Computed values

Formula & System & Theory & Remark & Result \\
\hline
gaseous Mo(C6H6)(CO)3 & name: (benzene)tricarbonylmolybdenum & r2SCAN-D4//ωB97X-D3(BJ) & not checked against measurements & vertical ionization energy 7.65 eV; ionization energy (adiabatic) 7.35 eV; adiabatic electron affinity (EA_a) 0.60 eV; VDE (anion) 1.12 eV \\
gaseous GeCl3(NSi2H6) & name: trichloro(disilylamino)germane & r2SCAN-D4//ωB97X-D3(BJ) & not checked against measurements & vertical ionization energy 9.66 eV; ionization energy (adiabatic) 9.18 eV; vertical electron affinity (VEA) 0.39 eV; adiabatic electron affinity (EA_a) 1.85 eV; VDE (anion) 3.55 eV \\
gaseous Ir(MeCp)(CO) & name: carbonyl(methylcyclopentadienyl)iridium & PBE0-D3(BJ)//ωB97X-D3(BJ) & not checked against measurements; a ground state's spin is unsure & vertical ionization energy 6.99 eV; ionization energy (adiabatic) 6.74 eV; vertical electron affinity (VEA) 1.19 eV; adiabatic electron affinity (EA_a) 1.51 eV \\
gaseous InFI & name: fluoroiodoindium & CCSD(T)//ωB97X-D3(BJ) & not checked against measurements & vertical ionization energy 8.77 eV; ionization energy (adiabatic) 8.03 eV; adiabatic electron affinity (EA_a) 3.28 eV \\
gaseous W(NH2)3 & name: triamidotungsten & CCSD(T)//ωB97X-D3(BJ) & not checked against measurements & vertical ionization energy 7.40 eV \\
gaseous CFClBr & name: bromochlorofluoromethyl radical & PBE0-D3(BJ)//ωB97X-D3(BJ) & not checked against measurements & vertical ionization energy 9.07 eV; vertical electron affinity (VEA) 0.69 eV; adiabatic electron affinity (EA_a) 2.02 eV; VDE (anion) 3.28 eV \\
gaseous ZrH2F2 & name: difluorodihydridozirconium & r2SCAN-D4//ωB97X-D3(BJ) & not checked against measurements & vertical ionization energy 10.95 eV; IP_ad (cation rearranges during geometry optimization) 8.54 eV; vertical electron affinity (VEA) 0.51 eV; adiabatic electron affinity (EA_a) 0.80 eV; VDE (anion) 1.14 eV \\
gaseous Cu(nacnac)(NH3) & name: ammine(N,N'-dimethyl-2,4-pentanediiminato)copper & PBE0-D3(BJ)//ωB97X-D3(BJ) & not checked against measurements & vertical ionization energy 5.98 eV; ionization energy (adiabatic) 5.90 eV \\
gaseous NiBr2 & name: nickel dibromide & ωB97M-V//ωB97X-D3(BJ) & not checked against measurements & vertical ionization energy 10.72 eV; adiabatic electron affinity (EA_a) 3.14 eV \\
gaseous NiO & name: nickel monoxide & CCSD(T)//ωB97X-D3(BJ) & not checked against measurements & vertical ionization energy 9.19 eV; vertical electron affinity (VEA) 1.41 eV \\
gaseous Zr(NHMe)4 & name: tetrakis(methylamido)zirconium & ωB97M-V//ωB97X-D3(BJ) & not checked against measurements & vertical ionization energy 8.04 eV; ionization energy (adiabatic) 7.24 eV \\
gaseous SnCl2(NMe2)2 & name: dichlorobis(dimethylamido)tin & PBE0-D3(BJ)//ωB97X-D3(BJ) & not checked against measurements & vertical ionization energy 8.20 eV; ionization energy (adiabatic) 7.67 eV; adiabatic electron affinity (EA_a) 1.59 eV; VDE (anion) 2.73 eV \\
gaseous RuBr2(CO)2 & name: dibromodicarbonylruthenium & ωB97M-V//ωB97X-D3(BJ) & not checked against measurements & vertical ionization energy 9.29 eV; vertical electron affinity (VEA) 2.19 eV; adiabatic electron affinity (EA_a) 3.25 eV; VDE (anion) 4.49 eV \\
gaseous GeFBr & name: bromofluorogermylene & B2GP-PLYP-D3(BJ)//ωB97X-D3(BJ) & - & vertical ionization energy 10.52 eV \\
gaseous Ga(OH2) & name: aquagallium & PBE0-D3(BJ)//ωB97X-D3(BJ) & not checked against measurements & vertical ionization energy 5.26 eV; ionization energy (adiabatic) 5.17 eV; adiabatic electron affinity (optimised anion fragmented but still loosely held together) 0.53 eV; anion VDE (anion is a weakly bound complex of fragments) 0.70 eV \\
gaseous BH2(NH3) & name: amminedihydridoboron & PBE0-D3(BJ)//ωB97X-D3(BJ) & not checked against measurements & vertical ionization energy 6.26 eV; ionization energy (adiabatic) 5.77 eV; adiabatic electron affinity (optimised anion fragmented but still loosely held together) 1.38 eV; anion VDE (anion is a weakly bound complex of fragments) 1.40 eV \\
gaseous SbH2 & name: antimony dihydride & CCSD(T)//ωB97X-D3(BJ) & not checked against measurements & vertical ionization energy 8.59 eV; ionization energy (adiabatic) 8.60 eV; vertical electron affinity (VEA) 1.30 eV; adiabatic electron affinity (EA_a) 1.33 eV; VDE (anion) 1.31 eV \\
gaseous Ni(C2H4)(CO)3 & name: tricarbonyl(ethylene)nickel & ωB97M-V//ωB97X-D3(BJ) & not checked against measurements; the double hybrid and the other functionals disagree & vertical ionization energy 7.70 eV; ionization energy (adiabatic) 7.17 eV \\
gaseous HfI(NMe2) & name: (dimethylamido)iodohafnium & ωB97M-V//ωB97X-D3(BJ) & not checked against measurements & vertical ionization energy 6.82 eV; ionization energy (adiabatic) 6.57 eV; adiabatic electron affinity (EA_a) 0.77 eV \\
gaseous Me2C=CH2 & name: isobutene & B2GP-PLYP-D3(BJ)//ωB97X-D3(BJ) & - & vertical ionization energy 9.35 eV; ionization energy (adiabatic) 8.98 eV \\
gaseous GaH2(OSiMe3) & name: dihydrido(trimethylsiloxo)gallium & r2SCAN-D4//ωB97X-D3(BJ) & not checked against measurements & vertical ionization energy 9.27 eV; ionization energy (adiabatic) 8.65 eV; adiabatic electron affinity (EA_a) 0.56 eV; VDE (anion) 1.57 eV \\
gaseous SiH3Cl & name: chlorosilane & PBE0-D3(BJ)//ωB97X-D3(BJ) & - & vertical ionization energy 11.42 eV; ionization energy (adiabatic) 11.04 eV \\
gaseous Ta(OEt) & name: ethoxotantalum & PBE0-D3(BJ)//ωB97X-D3(BJ) & not checked against measurements & vertical ionization energy 6.33 eV; adiabatic electron affinity (EA_a) 0.41 eV; VDE (anion) 0.55 eV \\
gaseous Al(acac) & name: (acetylacetonato)aluminium & B2GP-PLYP-D3(BJ)//ωB97X-D3(BJ) & not checked against measurements & vertical ionization energy 7.18 eV; ionization energy (adiabatic) 6.68 eV; vertical electron affinity (VEA) 0.19 eV; adiabatic electron affinity (EA_a) 0.58 eV; VDE (anion) 0.90 eV \\